Calculated properties

Compound & Space group & Case & Functional & Remark & Result & expt. \\
\hline
NiPd$_{2}$ & I4/mmm & (100) surface, 4.1 Å film & PBEsol & - & calculated bandgap energy 0.0 eV & - \\
Sn$_{4}$GeSi$_{3}$ & Amm2 & neutral F interstitial (F$_{i}$), 32-atom cell, from the pure elements & HSE06 & doubtful: it includes the strain energy of another functional's geometry & energy of formation -2.1 eV & - \\
Sr4CdInAg8Ga6 & I-42m & - & PET-OMat-S (machine-learned potential) & - & VRH shear modulus G 12.52 GPa; E$_{VRH}$ 34.58 GPa; maximum zone-centre vibrational frequency of the computational cell 175.0 1/cm; mixing energy relative to Sr$_{2}$InAg$_{4}$Ga$_{3}$ and Sr$_{2}$CdAg$_{4}$Ga$_{3}$ in the P-4m2 structure 0.098 meV/atom; ν$_{VRH}$ 0.381; longitudinal sound velocity v$_{l}$ (polycrystalline) 3.138 km/s & - \\
Ni$_{2}$CoTiSi$_{2}$ & P2$_{1}$/m & (001) surface, 13.9 Å film & r2SCAN & - & mean nearest-neighbour (NN) spacing 2.304 Å; vertical distance between the film's topmost and bottommost nuclei 12.99 Å; shortest nearest-neighbor distance 2.189 Å & - \\
K2SrSnBr6 & R3 & Te substituting for Br (site 2 of 2), 8.33% Te & r2SCAN & - & cell parameter a 8.069 Å; c-axis lattice parameter 20.23 Å; ⟨d⟩ from the doped site to its 4 NNs 3.265 Å; relative change in volume per atom 0.203 % & - \\
PtCo$_{2}$Rh & - & (100) film, about 7 Å thick, with Ni for the outermost Co & r2SCAN & - & calculated bandgap energy 0.0 eV & - \\
AlNb$_{4}$C$_{2}$P & P-6m2 & (11-20) surface, 6.4 Å film & r2SCAN & - & work function Φ 3.7 eV & - \\
SnPbSSe & Cm & neutral Se vacancy defect (Vac$_{Se}$) (site 2 of 2), 36-atom cell & r2SCAN & - & average outward relaxation of the first-neighbor shell around the defect -0.134 Å; greatest distance moved by any host atom 0.710 Å & - \\
Sc4Rh2Ga & R-3m & (0001) surface, 14.5 Å film & r2SCAN & - & DOS within ~0.2 eV of E$_{F}$ 0.549 states/eV per atom & - \\
BiRhBr6 & C2 & sheet, 1 layer & r2SCAN+D3(BJ) & - & ionisation energy 6.7 eV & - \\
Ga$_{2}$Rh$_{3}$Mn & P2/m & - & HSE06 & - & DOS within ~0.4 eV of E$_{F}$ 0.165 states/eV per atom; DOS spin polarization near E$_{F}$ -2.72 %; maximum local spin moment 4.286 Bohr magnetons & - \\
V2Sn & I4/mmm & (101) surface, 6.1 Å film & r2SCAN & - & mean nearest-neighbour (NN) spacing 2.485 Å; vertical distance between the film's topmost and bottommost nuclei 4.431 Å; shortest nearest-neighbor distance 2.403 Å & - \\
AlFeMn & P4/nmm & - & PBEsol & - & DOS within ~0.2 eV of E$_{F}$ 0.991 states/eV per atom; DOS spin polarization near E$_{F}$ 32.23 %; maximum local spin moment 1.752 Bohr magnetons & - \\
Cd5HgSeTe5 & P3m1 & neutral Cd vacancy (site 5 of 5), 36-atom cell, from the pure elements & LDA & doubtful: it includes the strain energy of another functional's geometry & energy of formation 2.9 eV & - \\
rutile SnO$_{2}$ & P4$_{2}$/mnm & Pd atom occupying a Sn lattice site (Pd$_{Sn}$), 12.5% Pd & HSE06 & - & calculated width of the largest electronic gap close to E$_{F}$ 2.807 eV; calculated E$_{gap}$ (HOMO-LUMO) 2.807 eV & undoped SnO2 (P42/mnm): band gap = 3.54 eV \\
Rh$_{3}$MnTi$_{4}$ & P4/mmm & Ir atom occupying a Rh lattice site (Ir$_{Rh}$) (next to 1 Mn, 5 Rh and 8 Ti), 1 in 12 & MS1 & doubtful: the cells may differ in a second way, such as a distortion that only some of them made, so their differences needn't come from the stated change & DOS within ~0.4 eV of E$_{F}$ 0.711 states/eV per atom & - \\